{"formula": "bare RuAl(110)", "case": "surface Ru atom (bonded to 6 Al and 4 Ru, and to F of the adsorbate; level with the adsorbate-free surface's top heavy atom; one of 3 alike) beside reacted SF4 (split into FS (on Ru), F (on Al) and 2 × F (on Al and Ru)), coverage 1.00 per nm²", "xc": "r²SCAN+rVV10", "remark": "other products may be lower", "shortest bond length Ru-Al [Å]": 2.47, "longest bond length Ru-Al [Å]": 2.70, "shortest bond length Ru-Ru [Å]": 2.75, "longest bond length Ru-Ru [Å]": 3.16, "bond length Ru-F (to the adsorbate) [Å]": 2.39}